Computed values

Calculations on an N vacancy with added H and F near the interface of Al2O3 on GaN(0001) (1.5 Å into the GaN from its (0001) gallium-face interface with Al2O3 (interface 1)) with DFT-HSE06 (remark: one site in one model; not checked against measurements) yield a binding energy (positive if bound) relative to a free H atom and a free F atom (charge 0 before and after) of 6.09 eV, a binding energy (positive if bound) relative to a free H atom and a free F atom (charge -1 before and after) of 6.71 eV and a binding energy (positive if bound) relative to a free H atom and a free F atom (charge -2 before and after) of 7.09 eV.
With DFT-r2SCAN, we obtain for a V_O + H + F complex near the a-SiO2/a-InGaZnO4 interface (depth in a-InGaZnO4 = 1.2 Å, relative to interface 2) (remark: one site in one model; includes a wider rearrangement of the stack; a lower structure may be missing; not checked against measurements) a binding energy (positive if bound) relative to a free H atom and a free F atom (charge +2 before and after) of 8.56 eV, a binding energy (positive if bound) relative to a free H atom and a free F atom (Fermi level at the VBM of amorphous InGaZnO4) of 8.56 eV and a binding energy (positive if bound) relative to a free H atom and a free F atom (Fermi level at mid-gap of amorphous InGaZnO4) of 8.56 eV.